DFT results

## beta-Ga$_{2}$O$_{3}$ (C2/m), interstitial N, charge +1, spin 1, about Cs symmetry, nucleus: N with 1 O at 1.22 Å and 2 Ga at 2.04 to 2.05 Å, part of the defect and with the most spin
HSE06 results
¹⁴N A-tensor eigenvalue of smallest magnitude: -15.0 MHz
¹⁴N HFC principal value A$_{ii}$ (second largest in magnitude): 21.8 MHz
largest-magnitude principal value of the ¹⁴N hyperfine tensor: 41.9 MHz
core contribution to A$_{iso}$(¹⁴N): -29.9 MHz

## SiClF adsorbed on Si-terminated CoSi2(111)
optB88-vdW//rev-vdW-DF2 results
remark: the same calculation in rev-vdW-DF2 missed its lab check
formation energy relative to HF(g), SiH$_{4}$(g), HCl(g) and H$_{2}$(g): -2.78 eV

## single gas-phase pair of neutral B and Sn atoms, lowest electronic state found, spin-unrestricted
scalar-relativistic r2SCAN results
number of unpaired electrons (n$_{α}$ − n$_{β}$) at r = 1.5 Å: 1
number of unpaired electrons (n$_{α}$ − n$_{β}$) at r = 1.6 Å: 1
number of unpaired electrons (n$_{α}$ − n$_{β}$) at r = 1.8 Å: 3
number of unpaired electrons (n$_{α}$ − n$_{β}$) at r = 2 Å: 3

## Co substituting for Si at the coincidence interface of B20 CoSi(001) with Ta-terminated WC-type TaN(0001), substituting on the most compressed Si site, one antisite atom per 1.54 nm², matched at 8:21 surface cells, rotated by 0°, TaN strained by -0.5% and -1.5%
r2SCAN results
remark: not checked against measurements; an idealized interface, with no sites tried inside the TaN; the host has moments that may be an artifact; the interface was relaxed in a higher electronic state
segregation energy relative to a substitutional site in bulk CoSi (negative = favorable segregation): -0.08 eV

## the second transition state in the aqueous cleavage of the Si-C bond of Si(OH)3-CH(SiH3)2 (a cluster model of SiC or SiCO) by HF, 3 further explicit waters, etchant at 1 mol/L, associative path; at this point: Si-C breaks and 2 H transfers
B3LYP-D4/C-PCM results
d(Si–C) for the bond to the leaving group: 2.854 Å
modulus of the imaginary frequency ω$_{i}$: 198 1/cm

## amorphous WO$_{3}$ with 4.1 OH/nm² (model of the native oxide on W), reaction [C4H12NSi]H* + Ru(EtCp)2 → [C4H12NSi]Ru(EtCp)* + EtCpH (Ru(EtCp)2 = bis(ethylcyclopentadienyl)ruthenium) at a full inhibitor layer of bis(dimethylamino)dimethylsilane (bound by SiMe2(NMe2)2 + 2 H* → SiC4H13N* + C2H7N; 2.0 per nm²), less one molecule per cell,, 1.46 nm² cell, gas at 10 Pa
transition-state theory on r2SCAN+rVV10 results
remark: not checked against measurements; one patch of a glass that a learned potential made; with estimated vibrations
log10(ν / s⁻¹) of the reaction out of the adsorbed state at 250 °C: 13.2
log10(k/s⁻¹) from the adsorbed state at 250 °C: -19.6

## 4-layer stack of InSe in AbbA BccB CaaC AccA stacking, sites lettered from the bottom, anions in capitals
optB86b-vdW results
remark: not checked against measurements
van der Waals gap between the facing atomic planes of layers 1 and 2 from the bottom: 3.009 Å
van der Waals gap between the facing atomic planes of layers 2 and 3 from the bottom: 3.004 Å
van der Waals gap between the facing atomic planes of layers 3 and 4 from the bottom: 3.075 Å

## 4H-SiC (P6$_{3}$mc), interstitial B, net spin 0 μB at charge +3 and 1 μB at charge +2, in a metastable form at charge +2
HISS + one-dimensional multiphonon theory with HSE06 coupling results
remark: one vibration describes it poorly; the repulsion is overstated; such values missed their lab check badly, and real capture can be far faster
direct nonradiative multiphonon hole capture cross section at room temperature, initial charge state +2: 3.5e-22 cm²

## a-SiO$_{2}$ with an OH site density of 4.1 sites/nm², (ethylcyclopentadienyl)(pyrrolyl)ruthenium adsorbed on a full inhibitor layer of bis(dimethylamino)dimethylsilane (bound by SiMe2(NMe2)2 + H* → SiC4H12N* + C2H7N; 2.1 per nm²), 1.45 nm² cell
transition-state theory on optB88-vdW//r2SCAN+rVV10 results
remark: not checked against measurements; one patch of a glass that a learned potential made; the slab has a lower form; with estimated vibrations
Arrhenius parameter E$_{a}$ of molecular desorption at 250 °C: 0.85 eV
lg(k$_{des}$/s⁻¹), molecular desorption, T = 150 °C: 7.8
lg(k$_{des}$/s⁻¹), molecular desorption, T = 250 °C: 9.8
lg(k$_{des}$/s⁻¹), molecular desorption, T = 350 °C: 11.1

## rearranged hydroxyl-terminated (OH) hexagonal La$_{2}$O$_{3}$(0001) slab in which F atoms replace 0.8 OH groups per nm², 1.20 nm² cell
r2SCAN+rVV10 results
E$_{HOMO}$ of the slab's top half (vs. vacuum level): -4.69 eV
E$_{LUMO}$ − E$_{vac}$ for the upper half of the slab: -0.76 eV

## Al(N(CH3)2)(Me-amd) adsorbed on Al-terminated RuAl(100), Me-amd: N,N'-dimethylacetamidinate
rev-vdW-DF2 results
intra-adsorbate Al–C bond length: 2.21 Å
d_C–C of the adsorbed species: 1.52 Å

## (Y, F) co-substituted perovskite BaTiO$_{3}$ (1 Y on Ti sites and 1 F on O sites per 8 formula units), lowest arrangement found, stress-free, space group P1, pseudocubic axes a ≤ b ≤ c
r2SCAN+rVV10 results
remark: not checked against measurements; includes local shifts around the defects
avg. Ti polar shift ∥ a: 0.120 Å
mean polar off-centring of titanium along the b axis: 0.048 Å
average Ti polar off-centering along c: 0.070 Å

## solid Ta(C8H5F3NO)(OiPr)4 (C8H5F3NO has SMILES [O-]C(=Cc1ccccn1)C(F)(F)F), molecular crystal, space group P21/c, 4 formula units per primitive cell, hypothetical packing copied from the Nb analogue
rev-vdW-DF2 results
remark: this method missed its lab check on differences between like compounds; this functional's sublimation energies depend on the pseudopotentials
static-lattice sublimation energy: 141.9 kJ mol⁻¹
sublimation enthalpy at 298 K from the static energy with a −2RT correction: 137.0 kJ mol⁻¹
cohesive energy of the crystal relative to unrelaxed molecules: 150.8 kJ mol⁻¹
energy change upon gas-phase geometry optimization of a molecule extracted from the crystal: -8.8 kJ mol⁻¹

## bare TiN(100), Zr atom (bonded to 4 N, and to N of the surface) of intact adsorbed Zr(NMe2)4, coverage 0.86 per nm²
RPBE ΔSCF on r2SCAN+rVV10 geometries results
remark: its lab check passed, but had no case like this; its calibration, in a metal, may not carry over; less sure for a transition metal in a compound
Zr 3d5/2 core-level binding energy (CLBE, Fermi-level reference, aligned to one measured peak): 180.32 eV

## SiMe3(OMe) adsorbed on bare Ir(111), coverage 0.98 per nm², intact
rev-vdW-DF2 results
remark: the same calculation in r2SCAN+rVV10 missed its lab check
binding energy to the surface (negative if bound): -0.65 eV

## amorphous MoO3 with 4.1 OH per nm² (a model of molybdenum's native oxide) versus amorphous Si3N4 with 4.3 NH2 and 4.3 NH per nm², initial uptake of tris(acetylacetonato)ruthenium with no inhibitor, precursor at 10 Pa
transition-state theory on optB88-vdW//r2SCAN+rVV10 (no better than guessing on published processes) results
remark: r2SCAN+rVV10 missed its lab check on sticking probabilities; first steps on ideal surfaces, not a film's selectivity; one patch of a glass that a learned potential made; the slab has a lower form; this approach missed its lab check on selectivity; uptake on oxidised Mo is rough
log₁₀(r(oxidised Mo)/r(Si$_{3}$N$_{4}$)), T = 150 °C: 10.5
log₁₀(r(oxidised Mo)/r(Si$_{3}$N$_{4}$)), T = 250 °C: 9.7
log₁₀(r(oxidised Mo)/r(Si$_{3}$N$_{4}$)), T = 350 °C: 8.2

## clean Si(100)-p(2×2) surface with asymmetric dimers, C atom (bonded to O and Co; one of 2 alike) of intact adsorbed Co(CO)3(NO), coverage 0.85 per nm²
HSE06 ΔSCF on r2SCAN+rVV10 geometries results
remark: its lab check passed, but had no case like this; less sure, as electrons probably drifted into a level that the hole pulls down
C 1s binding energy (referenced to the vacuum level of the adsorbate-free surface, calibrated to one measured line): 292.15 eV

## gas-phase reaction CH3CH(CH3)NC(CH3)NC(CH3)CH3 → CH3C(CH3)NC(CH3)NH + CH3CHCH2
optB88-vdW//PBE0-D3(BJ) results
remark: the same calculation in ωB97M-V missed its lab check on main-group barriers
ΔH‡(298 K), single step: 234.9 kJ mol⁻¹

## OH-covered monoclinic HfO$_{2}$($\bar{1}$11) (2.3 terminal OH nm⁻², 2.3 bridging OH nm⁻²), band of the antisymmetric C-H stretch of CH3 bonded to N (the lower in wavenumber of 2 such; one mode per cell) at the reacting site after the step O-H* + SiMe2(NMe2)2 → O-SiMe2(NMe2)* + HNMe2, 1.3 nm² cell
PBEsol results
remark: the product may have lower forms
average length of the bonds undergoing the stretching vibration: 1.107 Å

## amorphous InGaZnO$_{4}$ with a low mass density of 5.24 g cm⁻³, O atom (bonded to 4 In; 3.60 Å from the defect) at an O vacancy (charge +2; the missing O was bonded to 1 In and 2 Ga; nearest metals Ga at 1.9 Å, Ga at 2.2 Å, In at 2.7 Å, Ga at 3.2 Å and Zn at 3.5 Å)
HSE06 on r2SCAN geometries results
remark: such values missed their lab check; a learned potential made the glass
electric quadrupole coupling constant C_Q of the O-17 nucleus: 0.91 MHz

## InP (F$\bar{4}$3m), anti-phase boundary on the (110) plane, after sliding sideways from the ideal structure, with 2×10²⁰ free holes per cm³
HSE06 on r2SCAN geometries results
remark: not checked against measurements; the cell has little or no gap
planar fault energy: 430 mJ/m²

## the reaction SiI2CH3* → SiICH3* + I* on Si-terminated PtSi(011) (axes b < a < c)
optB88-vdW//rev-vdW-DF2 results
remark: the same calculation in rev-vdW-DF2 missed its lab check; no saddle, as the path falls straight to the products
forward barrier on the proposed reaction coordinate, measured from the adsorbed reactant: 0.24 eV

## amorphous In-Ga oxide (In:Ga = 3:1), O atom (bonded to 4 In at 2.15 to 2.31 Å), defect-free, quenched sample 3
r2SCAN results
remark: such values missed their lab check; a learned potential made the glass
electric quadrupole coupling constant C_Q of the O-17 nucleus: 2.26 MHz
EFG asymmetry parameter η: 0.72

## gas-phase bond fission of MnO$_{2}$Cl yielding MnO$_{2}$ + Cl
CCSD(T)//ωB97X-D3(BJ) results
remark: not checked against measurements; some of this molecule's thresholds have a large triples correction; a ground state's spin is unsure; spin-contaminated
bond cleavage energy at 0 K: 3.43 eV

## single gas-phase pair of neutral Ca and Xe atoms, lowest electronic state found, the interaction energy over the bare nuclei's repulsion
scalar-relativistic r2SCAN results
remark: not checked against measurements
ratio of the interatomic potential to the unscreened nuclear Coulomb repulsion at 0.6 Å: 0.0407
ratio of the interatomic potential to the unscreened nuclear Coulomb repulsion at 0.7 Å: 0.0286
ratio of the interatomic potential to the unscreened nuclear Coulomb repulsion at 0.8 Å: 0.0211
ratio of the interatomic potential to the unscreened nuclear Coulomb repulsion at 0.9 Å: 0.0162
ratio of the interatomic potential to the unscreened nuclear Coulomb repulsion at 1 Å: 0.0126
ratio of the interatomic potential to the unscreened nuclear Coulomb repulsion at 1.1 Å: 0.00965

## the Nb adatom on Si-terminated C40 NbSi2(10-11), top atoms shifted to the lowest form found in the cut's own cell
r2SCAN + transition-state theory with r2SCAN vibrations results
remark: this method missed its lab check on pure metals' adatoms; its lowest form is Nb on Si's site plus Si adatom; a lower path may exist; uses lower magnetic states in which it wasn't relaxed; this form of the face wouldn't be stable in equilibrium
base-10 logarithm of the defect diffusion coefficient (cm²/s) parallel to [010] at 300 °C: -15.1
log10 of the surface-layer thickness–diffusivity product for mass transport (δD, cm^3 s^-1), 100 °C, along [010], at exact stoichiometry: -43.7
log10 of the surface-layer thickness–diffusivity product for mass transport (δD, cm^3 s^-1), 300 °C, along [010], at exact stoichiometry: -32.4
log10 of the surface-layer thickness–diffusivity product for mass transport (δD, cm^3 s^-1), 400 °C, along [010], at exact stoichiometry: -29.3

## oxygen vacancy in amorphous In–Ga–Zn–O (In:Ga:Zn = 3:2:1), 174-atom sample no. 2, Fermi level at the conduction band minimum, against ½O2
r2SCAN results
remark: a learned potential made the glass; not checked against measurements
minimum formation energy among the sites for charge 0: 1.80 eV

## RhAl (Pm-3m), free-standing 0.98 nm diameter [110] nanowire, 24 atoms per repeat, as Al12Rh12
r2SCAN results
bond deficit of the ideal cut normalised to the bulk bond count (r$_{cut}$ = 3.09 Å): 27 %
undercoordinated atom fraction (as cut, before relaxation): 75 %

## AlN, Ge replacing N, net spin 0 μB at charge +5 and 1 μB at charge +4
HSE06 results
remark: one charge is never the lowest (negative U); an unsure charge correction; the carrier changes its orbital on the way; one vibration describes it poorly; such barriers missed their lab check, and real ones can be far lower
Marcus electron-capture barrier, q = +5: 0.93 eV
E$_{b}$,p (classical, CC diagram, q = +4 before capture): 0.05 eV
Marcus hole-capture barrier, q = +4: 0.00 eV

## amorphous Si2N2O, one Ar atom, at one cell's lowest site, centred 2.67 Å from the nearest atom of the undisturbed glass, closest contact Ar to O 2.79 Å
r2SCAN+rVV10 results
remark: not checked against measurements; a learned potential made the glass
E(host + dissolved gas) − E(host) − E(free gas): 0.11 eV
zero-point correction to the dissolution energy: 0.02 eV

## bare GaN(11$\bar{2}$0), reaction Al (adatom) + Ga (top layer) → Al (top layer) + Ga (adatom) (an adatom's exchange into the top layer), 1.14 nm² cell
transition-state theory on RPBE//r2SCAN+rVV10 results
remark: not checked against measurements; its electronic state is in doubt
log10 of the rate constant in s⁻¹ at 700 °C: 6.8
log10 of the rate constant in s⁻¹ at 900 °C: 7.8
log10 of the rate constant in s⁻¹ at 1100 °C: 8.6

## gas-phase reaction HfI4 + H2O → HfI3(OH) + HI
ωB97M-V//PBE0-D3(BJ) results
remark: not checked against measurements
enthalpy change of the reaction at 298 K: -11.2 kJ mol⁻¹
Gibbs free energy of reaction at 298 K and 1 bar: -19 kJ mol⁻¹
Gibbs free energy of reaction at 500 K and 1 bar: -26 kJ mol⁻¹
Gibbs free energy of reaction at 700 K and 1 bar: -33 kJ mol⁻¹